Task: estimate the r2SCAN+SOC result for Ga3AlSbAs3 [No. 156].
Answer: average volume per atom 24.3 Å3/atom